Computed values

Ca4CoO6 (space group R-3c, No. 167), (11-20)-oriented surface / r²SCAN (remark: on (11−20), C nearest to Ca, H to O) / energy of CH4 fragments coadsorbed on neighboring sites, in the trial's functional 0.79 eV